First-principles data

## Kurrol's salt (NaPO3) [P21/c]
r2SCAN results
net magnetization: 0.00 μ_B/atom

## NdOsSi3 [I4mm], neutral Nd vacancy, Nd-rich
r2SCAN results
E<sub>f</sub>: 5.10 eV

## FeMnNaO<sub>4</sub> [Pmmn, orthorhombic]
r2SCAN results
remark: the magnetic order is undecided
net magnetization: 0.00 μ_B/atom

## K2PtC2 [P-3m1]
r2SCAN results
ΔE<sub>f</sub>: -0.18 eV per atom

## AlO<sub>4</sub>V<sub>2</sub> [Imma, orthorhombic]
r2SCAN results
mean specific surface energy of the Wulff polyhedron: 1.88 J/m²
Wulff area fraction of the main facet family: 21 %
particle flatness (Wulff model): 1.07
elongation of the equilibrium morphology: 1.08
particle sphericity from the Wulff construction: 0.95
formation energy E<sub>f</sub> of 5 nm NPs: -2.666 eV per atom

## CsPt2Te3 [P-3m1]
r2SCAN+rVV10 results
bulk modulus: 25 GPa

## HgO<sub>2</sub>Zn [R-3m, rhombohedral]
r2SCAN+rVV10 results
net magnetization: 0.00 μ_B/atom

## Lu6Y6Ni2CuGa3Ge6 [Pm]
r2SCAN results
remark: the magnetic order is undecided
net magnetization: 0.03 μ_B/atom